Calculated properties

Calculations on Mo2 Se8 Ta1 W1 (space group Cm) with r²SCAN+rVV10 yield a V/N of 21.1 Å³/atom.

Calculations on Co1 Ge1 Pt5 Si2 (space group Pm) (ε_biax = +2% in the (001) plane) with GGA-PBEsol yield a d_max from Co to its first coordination shell of 2.401 Å and an ε⊥ (normal to the (001) plane) of -2.379 %.

Calculations on Ir1 Ru4 (space group P-3m1) (ε_[0001] = -0.5%, uniaxial) with GGA-PBE yield an average transverse strain of 0.114 %.

With PBE+D3(BJ), we obtain for Mo1 S2 Te2 W1 (space group P-6m2) (sheared by +2.25% between the [11-20] and [0001] axes) a min. optical phonon freq. at Γ (imag. as negative) of 28.51 cm-1.